1. a-In-Zn-O (cation ratio In:Zn = 1:3), O atom (of a hydroxyl; neighbours Zn at 2.09 Å (which has 4 O), Zn at 2.13 Å (5 O), In at 2.19 Å (6 O); H at 0.976 Å; 0.98 Å from the defect) at interstitial H (charge -1; as a hydroxyl; nearest metals Zn at 2.3 Å, Zn at 2.5 Å, Zn at 2.6 Å, In at 2.7 Å and Zn at 3.0 Å): r²SCAN ΔSCF (remark: a learned potential made the glass; it may ionize in a larger cell; metals trap two of the electrons, and in HSE06 such forms are almost never as stable as charge +1; without the cell's charged background, about 0.2 eV higher per unit of positive charge) O 1s core-level binding energy shift relative to the O average in the defect-free film 1.73 eV